Computed values

We ran PET-OMat-S (machine-learned potential) on TiMoMgC (No. 186) (remark: without LO-TO splitting) and found that its highest phonon wavenumber at q = 0 (without LO–TO splitting) is 657 cm^-1.

When As4SO7 (P-1) is calculated with MACE-MPA-0+D3(BJ) (machine-learned potential) (remark: without LO-TO splitting), the highest phonon wavenumber at q = 0 (without LO–TO splitting) is 920 cm^-1.

We ran SevenNet-l3i5 (machine-learned potential) on Zr$_{4}$As$_{3}$O (No. 65) (remark: without LO-TO splitting) and found that its highest phonon wavenumber at q = 0 (without LO–TO splitting) is 400 cm^-1.

We ran DFT (PBEsol) on AlB2-type TaB$_{2}$ (uniaxial strain ∥ [11-20]: +3.6%) (remark: without LO-TO splitting) and found that its highest phonon wavenumber at q = 0 (without LO–TO splitting) is 800 cm^-1.

We ran DFT (PBEsol) on SmSnO (No. 129) (remark: without LO-TO splitting) and found that its highest phonon wavenumber at q = 0 (without LO–TO splitting) is 455 cm^-1.

We ran PET-OMat-S (machine-learned potential) on HfRh6Sn (P4/mmm) (remark: without LO-TO splitting) and found that its highest phonon wavenumber at q = 0 (without LO–TO splitting) is 204 cm^-1.

We ran DFT (PBEsol) on Mn2FeSn3 (Cmmm) (remark: without LO-TO splitting) and found that its highest phonon wavenumber at q = 0 (without LO–TO splitting) is 281 cm^-1.

When CaSeF (No. 12) is calculated with DFT (PBEsol) (remark: without LO-TO splitting), the highest phonon wavenumber at q = 0 (without LO–TO splitting) is 345 cm^-1.

We ran r2SCAN meta-GGA on SrTaNiAs2 (I-4m2) (remark: without LO-TO splitting) and found that its highest phonon wavenumber at q = 0 (without LO–TO splitting) is 250 cm^-1.

We ran MACE-MPA-0 (machine-learned potential) on AgCu3In3 (I4mm) (remark: without LO-TO splitting) and found that its highest phonon wavenumber at q = 0 (without LO–TO splitting) is 160 cm^-1.

When IrBi2 (No. 12) is calculated with DFT (PBEsol) (remark: without LO-TO splitting), the highest phonon wavenumber at q = 0 (without LO–TO splitting) is 162 cm^-1.

We ran MACE-MPA-0 (machine-learned potential) on BaCuSO (Pmmm) (remark: without LO-TO splitting) and found that its highest phonon wavenumber at q = 0 (without LO–TO splitting) is 395 cm^-1.

We ran DFT (PBEsol) on ZrIr$_{2}$Pt (No. 123) (remark: without LO-TO splitting) and found that its highest phonon wavenumber at q = 0 (without LO–TO splitting) is 207 cm^-1.

We ran MACE-MPA-0 (machine-learned potential) on Fe$_{3}$Co$_{3}$Ni$_{4}$ (No. 156) (remark: without LO-TO splitting) and found that its highest phonon wavenumber at q = 0 (without LO–TO splitting) is 278 cm^-1.

We ran PET-MAD-S 1.6 (machine-learned potential) on Pb$_{7}$S$_{6}$Te (No. 166) (remark: without LO-TO splitting) and found that its highest phonon wavenumber at q = 0 (without LO–TO splitting) is 233 cm^-1.

We ran DFT (PBEsol) on Cs$_{2}$UO$_{4}$ (No. 139) (remark: without LO-TO splitting) and found that its highest phonon wavenumber at q = 0 (without LO–TO splitting) is 661 cm^-1.

When ordered GaTe$_{0.5}$Se$_{0.5}$ (No. 164) is calculated with PET-OMAD-S+D3(BJ) (machine-learned potential) (remark: without LO-TO splitting), the highest phonon wavenumber at q = 0 (without LO–TO splitting) is 295 cm^-1.

We ran DFT (PBEsol) on V$_{2}$Fe$_{3}$Al (No. 123) (remark: without LO-TO splitting) and found that its highest phonon wavenumber at q = 0 (without LO–TO splitting) is 389 cm^-1.

We ran PET-OMAD-S (machine-learned potential) on Ca5In4Al (P4/mmm) (remark: without LO-TO splitting) and found that its highest phonon wavenumber at q = 0 (without LO–TO splitting) is 213 cm^-1.

We ran MACE-MPA-0 (machine-learned potential) on MgCdPbSnTe$_{4}$ (No. 10) (remark: without LO-TO splitting) and found that its highest phonon wavenumber at q = 0 (without LO–TO splitting) is 163 cm^-1.

When GdInS$_{2}$ (No. 166) is calculated with r2SCAN meta-GGA (remark: without LO-TO splitting), the highest phonon wavenumber at q = 0 (without LO–TO splitting) is 260 cm^-1.

When Pt$_{7}$Pd$_{2}$ (No. 189) is calculated with EAM (force field) (remark: without LO-TO splitting), the highest phonon wavenumber at q = 0 (without LO–TO splitting) is 175 cm^-1.

When Sc$_{2}$NiGa (No. 123) is calculated with DFT (PBEsol) (remark: without LO-TO splitting), the highest phonon wavenumber at q = 0 (without LO–TO splitting) is 263 cm^-1.

When Pb2TaO4 (I4/mmm) is calculated with MACE-MPA-0 (machine-learned potential) (remark: without LO-TO splitting), the highest phonon wavenumber at q = 0 (without LO–TO splitting) is 515 cm^-1.

When Ba4Mg3Zn (P4/mmm) is calculated with DFT-LDA (remark: without LO-TO splitting), the highest phonon wavenumber at q = 0 (without LO–TO splitting) is 164 cm^-1.

When CrRhPd6 (No. 123) is calculated with PET-OMat-S (machine-learned potential) (remark: not the ground state; without LO-TO splitting), the highest phonon wavenumber at q = 0 (without LO–TO splitting) is 214 cm^-1.

When BaNiGe$_{2}$ (No. 63) is calculated with r2SCAN meta-GGA (remark: without LO-TO splitting), the highest phonon wavenumber at q = 0 (without LO–TO splitting) is 223 cm^-1.

When Y$_{2}$FeO$_{4}$ (No. 139) is calculated with SevenNet-l3i5 (machine-learned potential) (remark: without LO-TO splitting), the highest phonon wavenumber at q = 0 (without LO–TO splitting) is 701 cm^-1.

When Mg3Y4Fe2 (P2/m) is calculated with DFT (PBEsol) (remark: without LO-TO splitting), the highest phonon wavenumber at q = 0 (without LO–TO splitting) is 291 cm^-1.

When TiNi7 (P-6m2) is calculated with DFT (PBEsol) (remark: without LO-TO splitting), the highest phonon wavenumber at q = 0 (without LO–TO splitting) is 299 cm^-1.

We ran PET-OMAD-S+D3(BJ) (machine-learned potential) on InGa$_{2}$Se$_{3}$ (No. 12) (remark: without LO-TO splitting) and found that its highest phonon wavenumber at q = 0 (without LO–TO splitting) is 277 cm^-1.

We ran GAM on Al$_{3}$MoRu$_{2}$ (No. 123) (remark: without LO-TO splitting) and found that its highest phonon wavenumber at q = 0 (without LO–TO splitting) is 373 cm^-1.